Simulation summary

PET-OMat-S (machine-learned potential) predicts that a substitutional Zn impurity at the Cu site (next to 4 Al, 4 Cu and 3 Ir) in triclinic Ir3Cu4Al3 [P-1, no. 2] (1 in every 12 substituted) has a substitution energy of -0.11 eV.
PBEsol gives a (110) slab of TiVCoAl (thickness ≈ 8 Å, Ga substituted for the outermost Al) a mean distance to the nearest neighbour of 2.455 Å, a height between the outermost atoms of 6.533 Å and a distance from a replaced site to the nearest atom of the rest of the film of 2.524 Å.
HSE06 predicts that the (100) surface of NbSiC2 [Pmn21] (7.9 Å film) has a density of states within about 0.2 eV of the Fermi level of 0.223 states/eV per atom.
r2SCAN+D3(BJ)-ATM predicts that a substitutional Se impurity at the S site in tetragonal CaCu2GeS4 [I-42m, no. 121] (1 in every 16 substituted) (remark: doubtful: it includes the strain energy of another functional's geometry) has a substitution energy of 0.38 eV.
LDA gives a substitutional N impurity at the O site (site 2 of 3) in monoclinic RbSO2H [C2/m, no. 12] (1 in every 16 substituted) a net spin moment of the cell of 1 μB and a largest spin moment on one atom of 0.606 μB.
HSE06 gives trigonal Cs4SeSO6 [P3m1, no. 156] a computed band gap of 5.16 eV.
optB88-vdW predicts that the (110) surface of tetragonal MgSc2Pd3 [P4/mmm, no. 123] (9.3-Å-thick slab) has a density of states within about 0.2 eV of the Fermi level of 0.543 states/eV per atom.
r2SCAN gives the neutral Na self-interstitial in cubic NaBaZrNbO6 [F-43m, no. 216] (30-site supercell) a largest shift of a host atom of 1.080 Å.
PBEsol gives a substitutional Pd impurity at the Ir site in hexagonal RuIr3 [P6_3/mmc, no. 194] (1 in every 18 substituted) a density of states within about 0.4 eV of the Fermi level of 1.103 states/eV per atom.
HISS gives a neutral Ag-on-Al antisite (next to 5 Ag, 6 Al and 1 Cu) in Ag3Cu2Al5 [Cm] (30-atom cell) a density of states within about 0.4 eV of the Fermi level of 0.191 states/eV per atom.
PBEsol gives the (11-20) surface of Pb4SnSeTe4 [R-3m] (9.0 Å film) a surface energy of 0.33 J/m².
rev-vdW-DF2 gives the (11-20) surface of Ca4N2BrI [R-3m] (9.3 Å film) (remark: doubtful: it includes the strain energy of another functional's geometry) a surface energy of 0.89 J/m².